Simulation summary

C3H6O2 (P21/c, No. 14) / r²SCAN+rVV10 / formation energy: -0.55 eV/atom